r2SCAN+rVV10 run on CaCdZn2Te4 [I-42m, No. 121], (103) facet finished: surface energy σ = 0.42 J/m²
r2SCAN meta-GGA run on BeZnSi2P4 [I-4, No. 82], (110) facet finished: surface energy σ = 1.08 J/m²